Computed values

With AM05, we obtain for Re5In [Cmmm] a density of states within about 0.2 eV of the Fermi level of 0.991 states/eV per atom.
Calculations on BaLaCuS2Se [Cmcm] (biaxially strained by -1.5% in the (100) plane) with r²SCAN yield a longest distance from La to its first shell of neighbours of 2.924 Å and a strain normal to the (100) plane of 0.780 %.